[DFT-r2SCAN] Li2Cd2TeO6 (C2/m): electron effective mass = 0.39 electron masses
[DFT-r2SCAN] RbNa2PtF8 (P2/m): electron effective mass = 15.00 electron masses
[r2SCAN+rVV10] Rb4NaCuO2Se (P4/mmm): electron effective mass = 0.54 electron masses
[r2SCAN+rVV10] C13H17ClN4O4 (P21): electron effective mass = 9.60 electron masses